Relaxed structures from a DFT study of the aqueous cleavage of the Si-Cl bond of SiCl2(OH)-Cl by water (helped by HF); 3 further explicit waters

They can include metastable forms and fragments. Learned potentials proposed many of the starting structures.

The reactants' complex (3 Cl, 1 F, 10 H, 5 O and 1 Si atoms, singlet), relaxed in B3LYP-D4 in a continuum of water:
20
pbc="F F F"
O 0.097 0.764 -1.67
Si 1.679 0.577 -1.541
Cl 2.413 2.002 -0.267
Cl 2.17 -1.28 -0.816
Cl 2.627 0.805 -3.349
O -1.182 -0.306 1.866
F -1.674 -2.11 0.42
O 1.36 -0.404 2.787
O -1.475 1.898 0.365
O -1.52 -1.143 -2.053
H -0.544 -0.027 -1.87
H -1.284 0.546 1.355
H -0.237 -0.339 2.174
H -1.435 -1.286 1.086
H 1.909 -1.066 2.339
H 1.837 0.432 2.66
H -1.063 2.695 0.732
H -0.911 1.645 -0.397
H -1.171 -1.821 -2.653
H -1.596 -1.58 -1.169
